Computed values

Crystal, Case, Theory, Remark, Common logarithm of an upper bound on the high-pressure-limit rate constant in s⁻¹ at 200 °C, Common logarithm of an upper bound on the high-pressure-limit rate constant in s⁻¹ at 300 °C, Common logarithm of an upper bound on the high-pressure-limit rate constant in s⁻¹ at 400 °C
the gas-phase reaction Ir(MeCp)(chd) → Ir(chd) + MeCp, "chd: 1,3-cyclohexadiene", a collision-limit estimate on ωB97M(2)//PBE0-D3(BJ), not checked against measurements, -40.2, -29.5, -22.0
gas-phase reaction InH2(SH) → InH2 + SH, -, a collision-limit estimate on ωB97M(2)//PBE0-D3(BJ), not checked against measurements, -19.7, -13.3, -8.9
gas-phase reaction BiH2(NiPr2) → BiH2 + NiPr2, -, a collision-limit estimate on PBE0-D3(BJ), not checked against measurements, 2.7, 5.5, 7.4
the gas-phase reaction WCl5(NMe3) → WCl5 + NMe3, -, a collision-limit estimate on CCSD(T)//PBE0-D3(BJ), not checked against measurements; spin-orbit coupling is treated only roughly, 6.7, 8.7, 10.1
gas-phase reaction SiF3(SH) → SiF3 + SH, -, a collision-limit estimate on ωB97M(2)//PBE0-D3(BJ), not checked against measurements, -27.1, -19.4, -13.9
gas-phase reaction InCl3(AsH3) → InCl3 + AsH3, -, a collision-limit estimate on ωB97M-V//PBE0-D3(BJ), not checked against measurements, 10.8, 11.9, 12.6
gas-phase reaction CoCl2(tmeda) → CoCl(tmeda) + Cl, tmeda: tetramethylethylenediamine, a collision-limit estimate on PBE0-D3(BJ), not checked against measurements, -29.6, -21.4, -15.7
gas-phase reaction GeCl3(hfac) → GeCl3 + hfac, hfac: hexafluoroacetylacetonato, a collision-limit estimate on r²SCAN-D4//PBE0-D3(BJ), not checked against measurements, -8.7, -3.5, 0.1
gas-phase reaction Hf(NHMe)(OMe)3 → Hf(OMe)3 + NHMe, -, a collision-limit estimate on CCSD(T)//PBE0-D3(BJ), not checked against measurements, -23.5, -15.8, -10.4
gas-phase reaction SiH3F → SiH3 + F, -, a collision-limit estimate on CCSD(T)//PBE0-D3(BJ), not checked against measurements, -51.8, -39.8, -31.3
gas-phase reaction GeF4 → GeF3 + F, -, a collision-limit estimate on CCSD(T)//PBE0-D3(BJ), not checked against measurements, -39.9, -29.8, -22.7
the gas-phase reaction Sb(NMe2)3 → Sb(NMe2)2 + NMe2, -, a collision-limit estimate on ωB97M(2)//PBE0-D3(BJ), not checked against measurements, -6.0, -1.4, 1.8
gas-phase reaction As(SiMe3)3 → As(SiMe3)2 + SiMe3, -, a collision-limit estimate on PBE0-D3(BJ), not checked against measurements, -12.2, -6.5, -2.5
gas-phase reaction Mg(allyl)2 → Mg(allyl) + allyl, -, a collision-limit estimate on PBE0-D3(BJ), not checked against measurements, -3.7, 0.3, 3.1
gas-phase reaction SeCl(OEt) → SeCl + OEt, -, a collision-limit estimate on ωB97M(2)//PBE0-D3(BJ), not checked against measurements, -7.8, -3.2, 0.0
gas-phase reaction LaCl3(SMe2) → LaCl3 + Me2S, -, a collision-limit estimate on CCSD(T)//PBE0-D3(BJ), not checked against measurements, 6.6, 8.6, 10.0